3C-silicon carbide (#216), C–H defect pair (C_Si–H_i), 3C polytype, charge 0, spin 1/2, about C3v symmetry, nucleus: Si with 4 C at 1.88 to 1.90 Å, 2.63 Å from the atom with the most spin, mean of 3 alike by DD-PBE0 on HSE06 geometries (remark: the isotropic part lacks core polarization) → isotropic ²⁹Si hyperfine coupling a -43.1 MHz, axial ²⁹Si hyperfine coupling b (A∥ = a + 2b) -2.76 MHz